DFT results

single Ru adatom on a pseudomorphic two-layer Pd film on Ru(0001) by DFT (PBEsol) (remark: not checked against measurements; the added element's arrangement is assumed) => hopping diffusion barrier E_hop along the lowest-barrier direction 0.097 eV
a single Co adatom on one layer of pseudomorphic Cu on Mo(110) by r²SCAN+rVV10 (remark: not checked against measurements; the adatom is metastable, as it's lower once it enters or rearranges the surface; it's partly embedded in the top layer; the added element's arrangement is assumed) => hopping diffusion barrier E_hop along the lowest-barrier direction 0.616 eV, E_exch, barrier for swapping with a top-layer atom 0.003 eV
single H atom adsorbed on Cu(100) by DFT (PBEsol) (remark: the same calculation in r2SCAN+rVV10 missed its lab check on barriers) => hopping diffusion barrier E_hop along the lowest-barrier direction 0.170 eV
a single Cu adatom on Ta(110) with Ag in a quarter of its top layer by DFT (PBEsol) (remark: not checked against measurements; the added element's arrangement is assumed) => hopping diffusion barrier E_hop along the lowest-barrier direction 0.596 eV, E_exch, barrier for swapping with a top-layer atom 0.920 eV
isolated Mo adatom on W(110) with 25% Ti in the top layer by RPBE (remark: not checked against measurements; the added element's arrangement is assumed) => hopping diffusion barrier E_hop along the lowest-barrier direction 1.354 eV